Calculated properties

formula  space group  measured  method  result
Ni5Sr2KGe5  Amm2  -  r2SCAN+rVV10  ρ_calc 5.84 g/cm^3; energy relative to the most stable decomposition products 117 meV atom⁻¹; E_coh per atom 4.17 eV atom⁻¹; density of states at the Fermi energy 0.62 per eV per atom
Ba4AsTe2Br  R-3m  -  r2SCAN+rVV10  ρ_calc 4.84 g/cm^3; energy relative to the most stable decomposition products 110 meV atom⁻¹; E_coh per atom 4.20 eV atom⁻¹
Sr2HfGeO6  I4/m  -  r2SCAN meta-GGA  ρ_calc 7.06 g/cm^3; energy relative to the most stable decomposition products 7 meV atom⁻¹; E_coh per atom 6.17 eV atom⁻¹
indium orthoborate  P63/m  -  r2SCAN meta-GGA  ρ_calc 5.41 g/cm^3; E_coh per atom 5.65 eV atom⁻¹
ZrGeTe  P4/nmm  density 7.66 g/cm³ (tetragonal, X-ray density)  r2SCAN meta-GGA  ρ_calc 6.76 g/cm^3; energy relative to the most stable decomposition products -49 meV atom⁻¹; E_coh per atom 4.84 eV atom⁻¹; density of states at the Fermi energy 0.22 per eV per atom
Bi3Zr2Ca3  P63/mcm  -  r2SCAN+rVV10  ρ_calc 6.95 g/cm^3; energy relative to the most stable decomposition products 156 meV atom⁻¹; E_coh per atom 3.95 eV atom⁻¹; density of states at the Fermi energy 0.58 per eV per atom
AlZn2CdNaSe5  P212121  -  r2SCAN meta-GGA  ρ_calc 4.73 g/cm^3; energy relative to the most stable decomposition products 41 meV atom⁻¹; E_coh per atom 3.08 eV atom⁻¹
Al3CuLa4O12  R-3  -  r2SCAN meta-GGA  ρ_calc 6.67 g/cm^3; energy relative to the most stable decomposition products 27 meV atom⁻¹; E_coh per atom 6.48 eV atom⁻¹
Al6Mg4O12Te  I-43m  -  r2SCAN meta-GGA  ρ_calc 2.92 g/cm^3; energy relative to the most stable decomposition products 32 meV atom⁻¹; E_coh per atom 5.85 eV atom⁻¹
Nb3TiC4  Cmmm  -  r2SCAN meta-GGA  ρ_calc 7.08 g/cm^3; energy relative to the most stable decomposition products 1 meV atom⁻¹; E_coh per atom 7.55 eV atom⁻¹; density of states at the Fermi energy 0.36 per eV per atom
CdMg5S6  C2/m  -  r2SCAN meta-GGA  ρ_calc 3.26 g/cm^3; energy relative to the most stable decomposition products 26 meV atom⁻¹; E_coh per atom 3.79 eV atom⁻¹
potassium strontium vanadate  Pnma  -  r2SCAN meta-GGA  ρ_calc 3.72 g/cm^3; energy relative to the most stable decomposition products -41 meV atom⁻¹; E_coh per atom 5.55 eV atom⁻¹
In2Hf4N3  P-3m1  -  r2SCAN meta-GGA  ρ_calc 11.87 g/cm^3; E_coh per atom 6.26 eV atom⁻¹; density of states at the Fermi energy 0.277 per eV per atom
YCoC  P42/mmc  -  r2SCAN meta-GGA  ρ_calc 5.79 g/cm^3; energy relative to the most stable decomposition products -43 meV atom⁻¹; E_coh per atom 5.86 eV atom⁻¹; density of states at the Fermi energy 0.24 per eV per atom
CaBeF4  I41/amd  -  r2SCAN meta-GGA  ρ_calc 2.89 g/cm^3; energy relative to the most stable decomposition products -32 meV atom⁻¹; E_coh per atom 5.47 eV atom⁻¹
Ir2MnTa  P4/mmm  -  r2SCAN meta-GGA  ρ_calc 17.18 g/cm^3; energy relative to the most stable decomposition products 58 meV atom⁻¹; E_coh per atom 6.90 eV atom⁻¹; density of states at the Fermi energy 0.69 per eV per atom
Nd6La13O28  R-3m  -  r2SCAN meta-GGA  ρ_calc 6.80 g/cm^3; energy relative to the most stable decomposition products 18 meV atom⁻¹; density of states at the Fermi energy 0.05 per eV per atom
niobium ditelluride  Cmcm  NbTe2 (hexagonal): density 7.6 g/cm³ (298 K)  optB86b-vdW  ρ_calc 7.42 g/cm^3; energy relative to the most stable decomposition products 63 meV atom⁻¹; density of states at the Fermi energy 0.72 per eV per atom
Pt2Sn2GeTe2  F-43m  -  r2SCAN+rVV10  ρ_calc 8.63 g/cm^3; energy relative to the most stable decomposition products 273 meV atom⁻¹; E_coh per atom 4.26 eV atom⁻¹; density of states at the Fermi energy 0.54 per eV per atom
MoScO3  R-3  -  r2SCAN+U  ρ_calc 5.27 g/cm^3; energy relative to the most stable decomposition products 22 meV atom⁻¹
scandium carbodiimide  Pm  -  r2SCAN meta-GGA  ρ_calc 2.09 g/cm^3; energy relative to the most stable decomposition products 136 meV atom⁻¹; E_coh per atom 6.15 eV atom⁻¹
ZnNdAsO  R-3m  -  r2SCAN meta-GGA  ρ_calc 6.57 g/cm^3; energy relative to the most stable decomposition products 35 meV atom⁻¹
Sn4Pt2Ir5Ta6Sb3  C2  -  r2SCAN meta-GGA  ρ_calc 13.08 g/cm^3; energy relative to the most stable decomposition products 20 meV atom⁻¹; E_coh per atom 6.32 eV atom⁻¹
Ga5B3P8  P-4  -  r2SCAN+rVV10  ρ_calc 3.96 g/cm^3; E_coh per atom 4.28 eV atom⁻¹